Q: What does binary-encounter-Bethe (BEB) theory on G0W0 levels//ωB97X-D3(BJ) give for gaseous ZnMe(OCH2CF3) (name: methyl(2,2,2-trifluoroethoxo)zinc) (remark: this method missed its lab check)?
A: The maximum total EI cross section is 15.0 Å².